{"compound": "(10-10) YAlSi surface", "space_group": "P-62m, no. 189", "system": "d_slab = 6.0 Å", "method": "DFT (LDA)", "vacuum work function [eV]": 3.26}
{"compound": "Pd8Au3", "space_group": "C2/m, no. 12", "system": "Pt_Au (next to 12 Pd), site fraction 1/9", "method": "r²SCAN+rVV10+SOC", "near-Fermi-level density of states (DOS, window half-width ≈ 0.4 eV) [states/eV per atom]": 1.354}